[HSE06 on r2SCAN geometries] non-crystalline In-Ga oxide of metal composition In:Ga = 1:1, In atom (bonded to 5 O; 3.73 Å from the defect) at an O vacancy holding two H (charge 0; as two H on metals; the missing O was bonded to 2 In and 1 Ga; nearest metals Ga at 1.7 Å, In at 2.2 Å, In at 2.2 Å, In at 3.6 Å and Ga at 3.7 Å) (remark: such values missed their lab check, which had only other elements; a learned potential made the glass; the sign means little, as η is near 1): C_Q (e²qQ/h) of ¹¹⁵In = 239 MHz
[r2SCAN] am-In₂O₃, In atom (bonded to 6 O; 3.21 Å from the defect) at an O vacancy holding two H (charge 0; as two H on metals; the missing O was bonded to 3 In; nearest metals In at 2.2 Å, In at 2.3 Å, In at 2.4 Å, In at 3.2 Å and In at 3.2 Å) (remark: such values missed their lab check, which had only other elements; a learned potential made the glass): C_Q (e²qQ/h) of ¹¹⁵In = 117 MHz, asymmetry parameter of the nuclear quadrupole interaction = 0.06
[r2SCAN] non-crystalline In-Ga oxide of metal composition In:Ga = 3:1, In atom (bonded to 5 O; 3.48 Å from the defect) at interstitial H (charge +1; as a hydroxyl; nearest metals In at 2.7 Å, In at 2.7 Å, In at 2.8 Å, Ga at 3.1 Å and In at 3.5 Å) (remark: such values missed their lab check, which had only other elements; a learned potential made the glass): C_Q (e²qQ/h) of ¹¹⁵In = -173 MHz, asymmetry parameter of the nuclear quadrupole interaction = 0.82
[HSE06 on r2SCAN geometries] a-In–Ga–Zn–O with cation ratio In:Ga:Zn = 5:1:3, In atom (bonded to 5 O; 2.97 Å from the defect) at two interstitial H from a split H2 (charge 0; as one H on metal and a hydroxyl; the metals nearest to either H are Zn at 1.7 Å, Zn at 2.0 Å, In at 2.5 Å, In at 2.6 Å and In at 2.6 Å) (remark: such values missed their lab check, which had only other elements; a learned potential made the glass): C_Q (e²qQ/h) of ¹¹⁵In = 133 MHz
[HSE06 on r2SCAN geometries] a-In–Ga–Zn–O with cation ratio In:Ga:Zn = 10:1:1, In atom (bonded to 6 O at 2.07 to 2.46 Å) (the lower in coupling of 2 such), defect-free, quenched sample 7 (remark: such values missed their lab check, which had only other elements; a learned potential made the glass): C_Q (e²qQ/h) of ¹¹⁵In = -308 MHz
[r2SCAN] non-crystalline In-Zn oxide of metal composition In:Zn = 1:2, In atom (bonded to 5 O at 2.10 to 2.25 Å), defect-free, quenched sample 4 (remark: such values missed their lab check, which had only other elements; a learned potential made the glass): C_Q (e²qQ/h) of ¹¹⁵In = 100 MHz, asymmetry parameter of the nuclear quadrupole interaction = 0.81
[r2SCAN] amorphous InGaZnO4 of low density (5.24 g/cm³), In atom (with a share of the trapped electrons; neighbours O at 2.10, 2.25, 2.26 and 2.30 Å; nearest metal In at 2.74 Å; 1.98 Å from the defect) at an O vacancy with one H 3.9 Å away (charge -1; as H on metal; the missing O was bonded to 2 In and 1 Ga; the metals nearest to the vacant site are In at 1.6 Å, In at 2.0 Å, In at 2.9 Å, In at 3.5 Å and Ga at 3.5 Å) (remark: such values missed their lab check, which had only other elements; a learned potential made the glass; metals trap two of the electrons, and in HSE06 such forms are almost never as stable as charge +1): C_Q (e²qQ/h) of ¹¹⁵In = -376 MHz, asymmetry parameter of the nuclear quadrupole interaction = 0.34
[LAK on r2SCAN geometries] amorphous In-Ga oxide (In:Ga = 2:1), In atom (neighbours O at 1.99, 2.06, 2.09, 2.22 and 2.52 Å; nearest metal Ga at 2.99 Å; 2.46 Å from the defect) at an O vacancy (charge +2; the missing O was bonded to 4 In; nearest metals In at 2.3 Å, In at 2.4 Å, In at 2.5 Å, In at 2.8 Å and In at 3.0 Å) (remark: such values missed their lab check, which had only other elements; a learned potential made the glass): C_Q (e²qQ/h) of ¹¹⁵In = -351 MHz, asymmetry parameter of the nuclear quadrupole interaction = 0.49
[LAK on r2SCAN geometries] a-In–Ga–Zn–O with cation ratio In:Ga:Zn = 2:3:1, In atom (with a share of the trapped electrons; neighbours O at 2.14, 2.17 and 2.30 Å; nearest metal Zn at 2.74 Å; 1.99 Å from the defect) at an O vacancy with one H 3.0 Å away (charge -1; as H on metal; the missing O was bonded to 2 Ga and 1 Zn; the metals nearest to the vacant site are Zn at 1.8 Å, In at 2.0 Å, In at 2.5 Å, Ga at 3.3 Å and Ga at 3.5 Å) (remark: such values missed their lab check, which had only other elements; a learned potential made the glass; metals trap two of the electrons, and in HSE06 such forms are almost never as stable as charge +1; includes a lasting rearrangement of the glass): C_Q (e²qQ/h) of ¹¹⁵In = -376 MHz, asymmetry parameter of the nuclear quadrupole interaction = 0.80
[LAK on r2SCAN geometries] a-In–Ga–Zn–O with cation ratio In:Ga:Zn = 4:1:1, In atom (bonded to 6 O; 3.65 Å from the defect) at an O vacancy (charge +2; the missing O was bonded to 3 In; nearest metals In at 2.3 Å, In at 2.4 Å, In at 2.8 Å, In at 3.6 Å and In at 3.6 Å) (remark: such values missed their lab check, which had only other elements; a learned potential made the glass; includes a lasting rearrangement of the glass): C_Q (e²qQ/h) of ¹¹⁵In = 132 MHz
[HSE06 on r2SCAN geometries] non-crystalline In-Ga oxide of metal composition In:Ga = 1:5, In atom (bonded to 5 O; 3.56 Å from the defect) at an O vacancy (charge 0; the missing O was bonded to 1 In and 2 Ga; nearest metals Ga at 1.5 Å, In at 1.8 Å, Ga at 2.3 Å, Ga at 3.2 Å and Ga at 3.4 Å) (remark: such values missed their lab check, which had only other elements; a learned potential made the glass): C_Q (e²qQ/h) of ¹¹⁵In = 142 MHz
[r2SCAN] a-In–Ga–Zn–O with cation ratio In:Ga:Zn = 3:1:1, In atom (bonded to 6 O; to 5 O without the defect; 3.44 Å from the defect) at interstitial H (charge -1; as a hydroxyl; nearest metals In at 2.6 Å, Zn at 2.8 Å, In at 2.8 Å, In at 2.9 Å and In at 3.0 Å) (remark: such values missed their lab check, which had only other elements; a learned potential made the glass; it may ionize in a larger cell; metals trap two of the electrons, and in HSE06 such forms are almost never as stable as charge +1; includes a lasting rearrangement of the glass): C_Q (e²qQ/h) of ¹¹⁵In = -191 MHz, asymmetry parameter of the nuclear quadrupole interaction = 0.74
[LAK on r2SCAN geometries] non-crystalline In-Zn oxide of metal composition In:Zn = 1:5, In atom (bonded to 5 O; to 6 O without the defect; 2.45 Å from the defect) at an O vacancy holding two H (charge 0; as two H on metals; the missing O was bonded to 2 In and 2 Zn; nearest metals Zn at 1.9 Å, In at 2.2 Å, In at 2.5 Å, Zn at 2.7 Å and Zn at 3.6 Å) (remark: such values missed their lab check, which had only other elements; a learned potential made the glass): C_Q (e²qQ/h) of ¹¹⁵In = -317 MHz
[HSE06 on r2SCAN geometries] non-crystalline In-Zn oxide of metal composition In:Zn = 1:1, In atom (bonded to 6 O; 3.61 Å from the defect) at interstitial H (charge -1; as a hydroxyl; nearest metals Zn at 2.5 Å, Zn at 2.7 Å, In at 2.8 Å, In at 2.8 Å and In at 3.0 Å) (remark: such values missed their lab check, which had only other elements; a learned potential made the glass; it may ionize in a larger cell; metals trap two of the electrons, and in HSE06 such forms are almost never as stable as charge +1): C_Q (e²qQ/h) of ¹¹⁵In = 223 MHz
[LAK on r2SCAN geometries] non-crystalline In-Zn oxide of metal composition In:Zn = 2:1, In atom (bonded to 6 O; 2.54 Å from the defect) at interstitial H (charge -1; as a hydroxyl; nearest metals Zn at 2.4 Å, In at 2.5 Å, Zn at 2.8 Å, Zn at 2.8 Å and Zn at 2.9 Å) (remark: such values missed their lab check, which had only other elements; a learned potential made the glass; it may ionize in a larger cell; metals trap two of the electrons, and in HSE06 such forms are almost never as stable as charge +1; includes a lasting rearrangement of the glass): C_Q (e²qQ/h) of ¹¹⁵In = 124 MHz
[HSE06 on r2SCAN geometries] non-crystalline In-Zn oxide of metal composition In:Zn = 5:1, In atom (bonded to 5 O at 2.07 to 2.28 Å), defect-free, quenched sample 7 (remark: such values missed their lab check, which had only other elements; a learned potential made the glass): C_Q (e²qQ/h) of ¹¹⁵In = -281 MHz
[HSE06 on r2SCAN geometries] a-In–Ga–Zn–O with cation ratio In:Ga:Zn = 1:4:1, In atom (bonded to 6 O; 3.38 Å from the defect) at an O vacancy (charge +2; the missing O was bonded to 3 Ga; nearest metals Ga at 1.6 Å, Ga at 2.3 Å, Ga at 3.0 Å, Ga at 3.2 Å and Ga at 3.3 Å) (remark: such values missed their lab check, which had only other elements; a learned potential made the glass; includes a lasting rearrangement of the glass): C_Q (e²qQ/h) of ¹¹⁵In = 203 MHz
[LAK on r2SCAN geometries] a-In–Ga–Zn–O with cation ratio In:Ga:Zn = 4:2:3, In atom (bonded to 5 O; 3.97 Å from the defect) at an O vacancy holding two H (charge 0; as two H on metals; the missing O was bonded to 1 In, 1 Ga and 2 Zn; nearest metals Ga at 1.6 Å, Zn at 1.9 Å, In at 2.5 Å, Zn at 2.7 Å and Zn at 3.4 Å) (remark: such values missed their lab check, which had only other elements; a learned potential made the glass): C_Q (e²qQ/h) of ¹¹⁵In = -198 MHz
[HSE06 on r2SCAN geometries] a-In–Ga–Zn–O with cation ratio In:Ga:Zn = 2:1:2, In atom (bonded to 6 O; 3.86 Å from the defect) at an O vacancy holding one H (charge +1; as H on metal; the missing O was bonded to 2 Ga and 1 Zn; nearest metals Ga at 1.7 Å, Zn at 2.1 Å, Ga at 2.8 Å, Zn at 2.9 Å and In at 3.4 Å) (remark: such values missed their lab check, which had only other elements; a learned potential made the glass; includes a lasting rearrangement of the glass): C_Q (e²qQ/h) of ¹¹⁵In = 213 MHz
[HSE06 on r2SCAN geometries] amorphous In-Ga-Zn oxide (In:Ga:Zn = 3:2:1), In atom (bonded to 5 O at 2.04 to 2.27 Å), defect-free, quenched sample 7 (remark: such values missed their lab check, which had only other elements; a learned potential made the glass): C_Q (e²qQ/h) of ¹¹⁵In = -264 MHz
[HSE06 on r2SCAN geometries] a-In–Ga–Zn–O with cation ratio In:Ga:Zn = 1:1:4, In atom (with a share of the trapped electrons; neighbours O at 2.17, 2.28, 2.29 and 2.44 Å; H at 2.02 Å; nearest metal In at 2.80 Å; 2.02 Å from the defect) at an O vacancy with one H 3.6 Å away (charge -1; as H on metal; the missing O was bonded to 2 In and 2 Zn; the metals nearest to the vacant site are In at 1.8 Å, In at 2.1 Å, Zn at 2.3 Å, Zn at 2.4 Å and In at 3.5 Å) (remark: such values missed their lab check, which had only other elements; a learned potential made the glass; it may ionize in a larger cell; metals trap two of the electrons, and in HSE06 such forms are almost never as stable as charge +1): C_Q (e²qQ/h) of ¹¹⁵In = -190 MHz, asymmetry parameter of the nuclear quadrupole interaction = 0.74